Calculated properties

compound  symmetry  functional  result  experimental value
Ti₂CrPd  P4/mmm  r²SCAN  mean Bader basin volume (Ti) 10.7 Å³; mean Bader basin volume (Cr) 16.6 Å³; mean Bader basin volume (Pd) 20.8 Å³  -
orthorhombic SiP2  Pnma  r²SCAN+rVV10  hole density of states mass 2.0 m_e; effective density of valence states at 300 K 7.1e+19 per cm³; distance to the next valence band 0.00 eV  -
Bi₂Sn₂Te₂S₃  P-3m1  r²SCAN+rVV10  nearest neighbours (Sn–S) 2.90 Å; nearest neighbours (Bi–S) 3.01 Å; nearest neighbours (Bi–Te) 3.02 Å  -
Heusler Pd₂HfSn  -  r²SCAN  electrons per atom (filled shells, Sn 5p) 3.0; band centre from the Fermi level (filled shells, Sn 5p) -3.77 eV  -
Pd₂Pt₂Au₃  C2/m  r²SCAN  states at Fermi level with spin-orbit coupling 0.67 per eV per atom  -
C₁₂H₃₀I₄N₂  C2/m  r²SCAN+rVV10  electrons per atom (filled shells, I 5p) 5.4; band centre from the valence band top (filled shells, I 5p) -0.83 eV  -
Fe2Ni5Si  Pbam  r²SCAN  volume 11 Å³ per atom  -
RbNa₂AuO₂  Pnnm  r²SCAN  hole mass (along a) 12 m_e; hole mass (along c) 14 m_e; hole mass (along b) 19 m_e  -
InAlCrF₆  C2  HSE06  calculated least direct gap 3.94 eV  -
Hf₂Pd₉Cu  P4/mmm  r²SCAN  absorption of a small sphere in water (400 to 700 nm) 9.6 μm²/μm³; absorption of a small sphere in water (700 to 1350 nm) 5.3 μm²/μm³  -
FeRhPt₁₄  Amm2  r²SCAN  mean Bader charge (Fe) 1.03 e; mean Bader charge (Rh) 0.18 e; mean Bader charge (Pt) -0.09 e  -
stannic sulfate  P2₁/c  r²SCAN  energy above hull 0.0 meV/atom; cohesive energy 4.35 eV/atom; density 3.55 g/cm³; formation energy with spin-orbit coupling -1.447 eV/atom  Sn(SO4)2 (phase not stated): formation enthalpy = -393.4 kcal/mol (single crystal, 298 K)
Ac₅Mo₂O₁₂  C2/m  HSE06  calculated band gap 0.2 eV  -
Ba₂SmCu₃O₆  P4/mmm  r²SCAN shifted to the HSE06 gap  refractive index at 589 nm (across c) 2.45; refractive index at 589 nm (along c) 2.03  -
Ta₃Nb₄Ni₆  R-3m  r²SCAN  resistivity times mean free path along worst axis 16.1 ×10⁻¹⁶ Ω m²  -
Ba₄Fe₂S₄I₅  I4/m  r²SCAN+rVV10  bulk modulus 31 GPa  -
Ba₂Ag₃Ga₅  P-4m2  r²SCAN  plasma frequency 4.45 eV; rms Fermi velocity 6.57 ×10⁵ m/s; resistivity times mean free path 17.2 ×10⁻¹⁶ Ω m²; lowest plasma frequency 2.67 eV; highest plasma frequency 5.11 eV; resistivity times mean free path along best axis 13.2 ×10⁻¹⁶ Ω m²  -
LaMg10Zn2  Fmmm  r²SCAN  electrons per atom (filled shells, La 5d) 3.3; band centre from the Fermi level (filled shells, La 5d) -1.30 eV; electrons per atom (filled shells, La 4f) 0.1; band centre from the Fermi level (filled shells, La 4f) -0.95 eV; electrons per atom (filled shells, Zn 3d) 10; band centre from the Fermi level (filled shells, Zn 3d) -7.48 eV  -
Ag₁₄AuTe  Amm2  r²SCAN  field gradient Vzz (Te) 13.6 ×10²¹ V/m²; field gradient's asymmetry (Te) 0.35  -
Sr₄Sn₂Se₉  Pbam  r²SCAN+rVV10  electron density of states mass 0.99 m_e; effective density of conduction states at 300 K 2.5e+19 per cm³; distance to the next conduction band 0.00 eV; hole mass 2.7 m_e; hole density of states mass 3.5 m_e; effective density of valence states at 300 K 1.7e+20 per cm³  -
RbKIrF₆  P312  r²SCAN  mean spins with what they induce (Ir) 1 μB  -
FeCo₂Al₃  P4/mmm  r²SCAN  mean Bader basin volume (Fe) 17.3 Å³; mean Bader basin volume (Co) 18.1 Å³; mean Bader basin volume (Al) 5.7 Å³  -
Mg₂SbH  P2₁/m  HSE06  calculated least direct gap 2.32 eV; calculated band gap with spin-orbit coupling 2.15 eV; calculated least direct gap with spin-orbit coupling 2.23 eV  -
KBaAs  P6₃/mmc  r²SCAN+rVV10  electrons per atom (filled shells, As 4p) 4.9; band centre from the valence band top (filled shells, As 4p) -1.29 eV  -
ErPd₂Si  Pnma  r²SCAN  resistivity times mean free path along worst axis 47.1 ×10⁻¹⁶ Ω m²  -
C₁₂H₆N₁₈ORb₂  C2/c  r²SCAN+rVV10  nearest neighbours (O–H) 0.97 Å; nearest neighbours (N–H) 1.04 Å; nearest neighbours (C–N) 1.17 Å; nearest neighbours (Rb–O) 2.84 Å  -
Ti₄TaZn₃  P4/mmm  r²SCAN  electrons per atom (filled shells, Ti 3d) 3.1; band centre from the Fermi level (filled shells, Ti 3d) -1.32 eV; electrons per atom (filled shells, Ta 5d) 4.2; band centre from the Fermi level (filled shells, Ta 5d) -1.46 eV; electrons per atom (filled shells, Zn 3d) 9.9; band centre from the Fermi level (filled shells, Zn 3d) -7.23 eV  -
elemental silicon  Pbam  r²SCAN  r2SCAN gap without the coupling 1.14 eV  Si (diamond, Fd-3m): band gap = 1.14 eV
Ta₄GeSi  P4/mcc  r²SCAN  mean interband ε2 from 800 to 2500 nm 33  -
Ca₂Al₃Ge  Pmm2  r²SCAN  mean Bader charge (Ca) 1.38 e; mean Bader charge (Ge) -2.39 e  -
Mn₄Co₄GeSi₃  Pm  r²SCAN  resistivity times mean free path along worst axis 41.9 ×10⁻¹⁶ Ω m²; spin polarisation of current 96 %  -
Sc₂ZnS  Cmcm  r²SCAN  width of hyperbolic range 0.00 eV; mean interband ε2 from 800 to 2500 nm 35  -